When BeTiIrGa [F-43m] is calculated with HLE16, the Δn (n_e − n_o) is 0.000. We ran PBEsol on cubic sodium vanadium telluride Na3VTe4 [P-43m] and found that its Δn (n_e − n_o) is 0.000.